Crystal, System, Theory, Remark, Result
Cl-covered Si(001)-2×1, "neutral Ga atom on Si's site, 2.36 nm² cell", rev-vdW-DF2//r2SCAN+rVV10, r2SCAN+rVV10 missed its lab check, "energy change on moving the atom from the ninth to the sixth layer -0.01 eV; segregation energy from the ninth atomic layer to the top atomic layer, with that site's Cl gone to the gas as ½ Cl2 (negative if favourable) 1.42 eV"
Cl-terminated Ge(001)-(2×1), "neutral In atom on Ge's site, 1.28 nm² surface cell", rev-vdW-DF2//r2SCAN+rVV10, r2SCAN+rVV10 missed its lab check, "energy change on moving the atom from the ninth to the sixth layer -0.02 eV; segregation energy from the ninth atomic layer to the top atomic layer, with that site's Cl gone to the gas as ½ Cl2 (negative if favourable) 1.36 eV"
"H-covered Si(001)-2×1, strained by −3.0% in its plane", "neutral Sn atom on Si's site, 2.22 nm² cell", r2SCAN+rVV10, this method missed its lab check, segregation energy from the ninth atomic layer to the sixth atomic layer (negative if favourable) -0.01 eV
H-terminated Si(001)-(2×1) under +3.0% biaxial strain, "neutral As atom on Si's site, 2.51 nm² surface cell", HSE06-D3(BJ)//r2SCAN+rVV10, r2SCAN+rVV10 missed its lab check; its electronic state is in doubt, "energy change on moving the atom from the ninth to the sixth layer -0.02 eV; segregation energy from the ninth atomic layer to the top atomic layer, with that site's H gone to the gas as ½ H2 (negative if favourable) -0.58 eV"
Si(001)-(2×1):H at −1.5% in-plane strain, "neutral Sb atom on Si's site, 2.29 nm² supercell", RPBE//r2SCAN+rVV10, "r2SCAN+rVV10 missed its lab check; a state is metallic, and so sensitive to the k-mesh", "segregation energy from the ninth atomic layer to the sixth atomic layer (negative if favourable) -0.02 eV; segregation energy from the ninth atomic layer to the top atomic layer, with that site's H gone to the gas as ½ H2 (negative if favourable) -1.37 eV"
Br-terminated Si(001)-(2×1), "neutral Ge atom on Si's site, 2.36 nm² surface cell", r2SCAN+rVV10, this method missed its lab check, energy change on moving the atom from the ninth to the sixth layer 0.00 eV
clean Si(001)-2x1, "neutral C atom on Si's site, 2.36 nm² surface cell", HSE06-D3(BJ)//r2SCAN+rVV10, r2SCAN+rVV10 missed its lab check, energy change on moving the atom from the ninth to the sixth layer -0.05 eV
H-terminated Si(001)-(2×1) under +3.0% biaxial strain, "neutral P atom on Si's site, 2.51 nm² surface cell", HSE06-D3(BJ)//r2SCAN+rVV10, r2SCAN+rVV10 missed its lab check; its electronic state is in doubt, "energy change on moving the atom from the ninth to the sixth layer -0.03 eV; segregation energy from the ninth atomic layer to the top atomic layer, with that site's H gone to the gas as ½ H2 (negative if favourable) -0.43 eV"
clean Ge(001)-2x1, "neutral Sb atom on Ge's site, 1.28 nm² surface cell", rev-vdW-DF2//r2SCAN+rVV10, r2SCAN+rVV10 missed its lab check, energy change on moving the atom from the ninth to the sixth layer -0.14 eV
clean Ge(001)-2×1, "neutral As atom on Ge's site, 1.28 nm² cell", r2SCAN+rVV10, this method missed its lab check, energy change on moving the atom from the ninth to the sixth layer -0.17 eV